Task: estimate the the study of a defect in HSE06 (on r2SCAN's structures) result for P on S's site in ZnAl2S4 (P21).
Answer: defect's donor level by HSE06, below the conduction-band bottom 3.78 eV, defect's acceptor level by HSE06, above the valence-band top 0.52 eV and defect's deepest level by HSE06, from the nearer band edge 0.52 eV